Computed values

Task: estimate the derived from Berry phases for the Born charges (r2SCAN+rVV10) result for VW₂Se₂S₂ in P1̄, triclinic.
Answer: mean Born dynamical charge on W 0.67 e